First-principles data

| Crystal | System | Functional | Energy relative to the unstrained cell [meV/atom] | Uniaxial stress, positive in tension [GPa] |
|---|---|---|---|---|
| w-boron nitride | +2.4% [11-20] uniaxial strain | GGA-PBEsol | 9.265 | 20.70 |